r2SCAN meta-GGA gives He(i)× in chromium tantalum carbide (Cr2Ta2C3) (P-1, No. 2) (35-atom simulation cell) a density of states within about 0.4 eV of the Fermi energy of 0.473 states/eV per atom.
HSE06 hybrid DFT predicts that Al(Co) (site 2 of 3) in Ti-Mo-Co compound Ti6MoCo5 (C2/m, No. 12) (1-in-15 replacement) (remark: doubtful: the cells may be in different spin or electronic states, so their differences needn't come from the stated change) has a density of states within about 0.4 eV of the Fermi energy of 0.377 states/eV per atom and a M_tot per cell of 8.489 μ_B.